First-principles data

WNbS2Se2 (R3m) was studied in SCAN+rVV10, where its volume equals 20.0 Å3/atom.

La4Hg3Ga (R-3m) was studied in HSE, where its formation energy from the elements equals -0.59 eV/atom.